Calculations on a vacuum-separated ZrO$_{2}$ (001) slab containing 4 cation planes and constructed from the antipolar orthorhombic structure (space group Pbca) (hkl relative to a 10.1 Å × 5.3 Å × 5.1 Å cell, unpassivated) with r2SCAN+rVV10 (remark: this method missed its lab check; it may have no barrier to the lower form; only metastable) yield a cation interlayer relaxation Δd_1,2 vs. bulk (counted from the surface inward, top and bottom averaged) of -1.9 % and a cation interlayer relaxation Δd_2,3 vs. bulk (counted from the surface inward, top and bottom averaged) of 0.3 %. With r2SCAN+rVV10, we obtain for an unsupported ($\bar{1}$01) nanosheet comprising 8 cationic layers of m-HfO$_{2}$ (P21/c) (2x1 slab supercell without adsorbates) (remark: this method missed its lab check) a cation interlayer relaxation Δd_1,2 vs. bulk (counted from the surface inward, top and bottom averaged) of -9.3 %, a cation interlayer relaxation Δd_2,3 vs. bulk (counted from the surface inward, top and bottom averaged) of -0.9 %, a cation interlayer relaxation Δd_3,4 vs. bulk (counted from the surface inward, top and bottom averaged) of 0.8 % and a cation interlayer relaxation Δd_4,5 vs. bulk (counted from the surface inward, top and bottom averaged) of -1.3 %. With r2SCAN+rVV10, we obtain for a Pca2_1 Hf$_{0.5}$Zr$_{0.5}$O$_{2}$ (111) slab in vacuum (2 cation layers) (polar along c, Hf and Zr ordered in alternate layers, after adsorption of 4 H$_{2}$O on each face of the 45 Å² cell) (remark: not checked against measurements) a cation layer 1–2 spacing change vs. bulk (layer 1 at the positive polar face) of 1.4 %.